First-principles data

According to LAK, ordered Pb2CdSe2.5Te0.5(10-10) (P-3m1) (film 7.4 angstroms in thickness) (remark: doubtful: it includes the strain energy of another functional's geometry) has a surface energy per unit area of 0.35 J/m2.